Calculated properties

r2SCAN molecular dynamics gives one impact of a neutral 50 eV Xe atom on bare Si(100), with buckled dimers (p(2×2)) (incident along the normal, aimed at a point 0.1 Å from the highest Si atom, on a line that passes 0.10 Å from Si at the top and 1.82 Å from Si 1.4 Å below the top, slab at 0 K, depths below the host's highest atom, negative above it) (remark: the slab is thin for this impact; one trajectory, not a mean) an instantaneous penetration depth of the projectile at 42.3 fs of -0.89 Å, an instantaneous penetration depth of the projectile at 54 fs of -0.26 Å, an instantaneous penetration depth of the projectile at 111.3 fs of 2.27 Å, an instantaneous penetration depth of the projectile at 228.4 fs of 4.75 Å, an instantaneous penetration depth of the projectile at 354.4 fs of 5.32 Å and an instantaneous penetration depth of the projectile at 522.4 fs of 4.96 Å.
r2SCAN molecular dynamics gives one impact of a neutral 50 eV Ar atom on uncovered (-111) face of HfO2 in the monoclinic phase (30° off-normal incidence, trajectory 0.55 Å from Hf 1.2 Å beneath the top and 1.68 Å from O 0.6 Å beneath the top, 0 K substrate, depths referenced to the uppermost host atom, positive downward, negative above it) (remark: one trajectory, not a mean) an instantaneous penetration depth of the projectile at 24.9 fs of -0.05 Å, an instantaneous penetration depth of the projectile at 31.4 fs of -0.46 Å, an instantaneous penetration depth of the projectile at 37.6 fs of -0.98 Å, an instantaneous penetration depth of the projectile at 43.7 fs of -1.51 Å, an instantaneous penetration depth of the projectile at 55.8 fs of -2.59 Å and an instantaneous penetration depth of the projectile at 61.8 fs of -3.13 Å.
r2SCAN molecular dynamics gives one impact of a neutral 25 eV Ar atom on rearranged form of bare β-Si3N4(0001) (incident along the normal, aimed at a point 0.1 Å from the highest Si atom, on a line that passes 0.10 Å from Si 0.6 Å below the top and 1.66 Å from N at the top, slab at 0 K, depths below the host's highest atom, negative above it) (remark: one trajectory, not a mean) an instantaneous penetration depth of the projectile at 56.2 fs of -1.06 Å, an instantaneous penetration depth of the projectile at 75.4 fs of -1.66 Å, an instantaneous penetration depth of the projectile at 95 fs of -2.28 Å and an instantaneous penetration depth of the projectile at 114.5 fs of -2.91 Å.
r2SCAN molecular dynamics gives one impact of a neutral 5 eV H atom on bare TiN(100) surface (0° incidence (along the surface normal), flight line 1.08 Å from N at the top and 1.12 Å from Ti 0.2 Å beneath the top, slab temperature 0 K, depth = distance below the highest host atom, negative if above) (remark: one trajectory, not a mean; leaves out the loss to the electrons, which may be larger) an instantaneous penetration depth of the projectile at 13 fs of -0.09 Å, an instantaneous penetration depth of the projectile at 15.2 fs of -0.31 Å, an instantaneous penetration depth of the projectile at 19.7 fs of -1.37 Å, an instantaneous penetration depth of the projectile at 22 fs of -1.90 Å, an instantaneous penetration depth of the projectile at 24.3 fs of -2.45 Å and an instantaneous penetration depth of the projectile at 28.9 fs of -3.53 Å.
r2SCAN molecular dynamics gives one impact of a neutral 15 eV Ar atom on restructured form of amorphous Al2O3 with F (incident along the surface normal, impact point 0.1 Å from the centre of the widest gap among the topmost atoms, path 0.39 Å from Al at 1.4 Å below the top and 1.55 Å from O at 0.9 Å below the top, substrate at 0 K, depths relative to the highest host atom, positive downward) (remark: one trajectory, not a mean; a learned potential made the glass) an instantaneous penetration depth of the projectile at 71.8 fs of -0.57 Å, an instantaneous penetration depth of the projectile at 92.3 fs of -1.10 Å and an instantaneous penetration depth of the projectile at 114.8 fs of -1.71 Å.